r2SCAN+D4 run on SeCl2 (No. 92) finished: field gradient Vzz at Cl = 29.75 10²¹ V/m², asymmetry η of the gradient at Cl = 0.08, quadrupole resonance frequency of ³⁵Cl = 29.42 MHz, quadrupole coupling of ³⁵Cl = 58.78 MHz
optB86b-vdW run on HgGa2Te2Cl4 (No. 10) finished: volume = 29.9 Å³/atom